We ran r2SCAN with HSE06 band edges on Mn<sub>Si</sub> in zinc-blende Ge<sub>0.5</sub>Si<sub>0.5</sub> (optimal growth conditions for doping, Mn at -0.83 eV and Si at 0 eV on a chemical-potential scale where the pure elements are 0) (remark: not checked against measurements) and found that its formation energy E<sub>f</sub> of the defect with charge 0 for a Fermi level at the top of the valence band is 2.25 eV, its formation energy E<sub>f</sub> of the defect with charge -1 for a Fermi level at the top of the valence band is 2.82 eV, its formation energy E<sub>f</sub> of the defect with charge -2 for a Fermi level at the top of the valence band is 3.82 eV and its E<sub>form</sub> (E<sub>F</sub> at midgap) is 2.25 eV.
When Rh on Ga's site in CuAu-ordered GaAlAs2 [P-4m2] (an ordered alloy, in the growth that favours it most, with chemical potentials relative to the elements of -1.3 eV for Rh and -0.68 eV for Ga) is calculated with r2SCAN with HSE06 band edges (remark: the defect may not keep this charge in a larger cell; not checked against measurements), the formation energy E<sub>f</sub> of the defect with charge -3 for a Fermi level at the top of the valence band is 7.84 eV.